First-principles data

| Formula | Symmetry | System | Functional | Remark | Result |
|---|---|---|---|---|---|
| monoclinic HfO2 | P21/c | Sr on Hf's site next to a vacancy of O, charge -1, spin 1/2, on the O site with 3 Hf at a mean 2.08 Å, about C1 symmetry, nucleus: O with 3 Hf at 2.05 to 2.16 Å, 3.72 Å from the atom with the most spin | DFT-HSE06 | - | p contribution to the site's PAW-sphere spin magnetisation 0.005 electrons |
| AlAs | F-43m | under a constant hydrostatic pressure of 4 GPa, in shear on (111) along [11-2], other stresses relaxed, stress and strain counted from the hydrostatic state | DFT-r2SCAN | - | true shear stress at a shear strain of 21% 4.76 GPa; true shear stress at a shear strain of 24.5% 5.14 GPa; true shear stress at a shear strain of 28% 5.46 GPa; true shear stress at a shear strain of 31.5% 5.70 GPa; true shear stress at a shear strain of 35% 5.80 GPa; true shear stress at a shear strain of 38.5% 5.85 GPa |
| bare AlN(000-1)-2×2 surface with Al adatoms | - | reaction GaCl3(g) → GaCl2* + Cl* (dissociative adsorption; GaCl2 goes to the N rest atom and Cl to the Al adatom) at an adatom and the nearest rest atom (bare Al and bare N), 1.00 nm² cell | HSE06-D3(BJ)//r²SCAN+rVV10 | r2SCAN+rVV10 missed its lab check on barriers; its electronic state is in doubt | forward reaction barrier from the adsorbed state 1.00 eV; ΔE‡ measured from the infinitely separated reactants -4.68 eV |
| tetragonal MoSi2(110) ∥ α-quartz SiO2(0001) (O-terminated) coincidence interface with Si on an Mo site | - | substituting on the most open Mo site, one antisite atom per 1.59 nm², matched at 9:7 surface cells, rotated by 19°, SiO2 strained by 4.4% and 4% | DFT-r2SCAN | not checked against measurements; an idealized interface, with no sites tried inside the SiO2; the partner has distorted | segregation energy E_seg (zero: solute substituting in bulk MoSi2, negative: bound) -4.60 eV |
| product complex (PC) for the ligand exchange BHBr2(g) + AlH3(g) → BH2Br(g) + AlH2Br(g) | - | singlet | ωB97X-D3(BJ) | - | MBO of the extra Br–Al bond between the two reactants 0.79; net Hirshfeld charge on the first reactant moiety -0.18 e |
| aqueous-phase scission of the tungsten–oxygen bond in WO2(OH)-OWO2OH (a molecular model for WO3) by the F⁻ ion | - | 2 further explicit waters, etchant at 1 mol/L, a path on which the metal first binds the new group | ωB97M-V/SMD//B3LYP-D4 | this method missed its lab check; the metal has fewer neighbors than in many solids, so may react far more easily than its film; the metal may hold too few waters; ωB97M-V's barriers on metals are below measured ones; forms with a further bridge, which can be much lower, were left out | in vacuo electronic energy contribution to the free energy of activation at 25 °C 25.7 kJ/mol; implicit solvation term in ΔG‡ (25 °C) 25.0 kJ/mol; zero-point correction to the Gibbs free energy barrier at 25 °C -16.1 kJ/mol; thermal enthalpy correction to ΔG‡ (excluding ZPE) at 25 °C -2.6 kJ/mol; activation entropy term −TΔS‡ at 25 °C 5.4 kJ/mol |
| tetragonal (P42/nmc) Hf0.5Zr0.5O2 with Ga on 6.25% of the cation sites and P on 6.25% of the cation sites | - | stress-free, one quasi-random Hf14Zr14Ga2P2O64 cell | r²SCAN+rVV10 | the tetragonal cell is distorted, and is tetragonal only on average | ECN(Ga) 4.9; mean bond length around Ga 1.934 angstrom; ECN(Hf) 6.3; mean bond length around Hf 2.117 angstrom; ECN(Zr) 6.6; mean bond length around Zr 2.143 angstrom |
| Ni(tmeda)Cl2 + NH2 → Ni(CH3N(CH3)CH2CHN(CH3)CH3)Cl2 + NH3 in the gas phase | - | tmeda: tetramethylethylenediamine | transition-state theory with Eckart tunneling on PBE0-D3(BJ)//ωB97X-D3(BJ) | not checked against measurements; spin-contaminated | decadic logarithm of the reaction rate constant in cm³ per molecule per second at 100 °C in the high-pressure limit -24.6; decadic logarithm of the reaction rate constant in cm³ per molecule per second at 200 °C in the high-pressure limit -22.4; decadic logarithm of the reaction rate constant in cm³ per molecule per second at 300 °C in the high-pressure limit -20.9; decadic logarithm of the reaction rate constant in cm³ per molecule per second at 400 °C in the high-pressure limit -19.9 |